fluorinated monoclinic HfO2(-111) surface (18.3 F/nm²), surface Hf atom (bonded to 3 O and 3 F, and to Cl of the adsorbate; 2.2 Å below the adsorbate-free surface's top heavy atom) beside intact adsorbed SiMe3Cl, coverage = 0.76/nm2 by r2SCAN+rVV10 (remark: the surface is metastable, as it has a lower form; a bond of the surface opens) -> Hf-O bond length (min) 1.96 Å, d_max(Hf–O) 2.12 Å, Hf-F bond length (min) 2.03 Å, d_max(Hf–F) 2.20 Å, Hf–Cl(ads) bond length 2.65 Å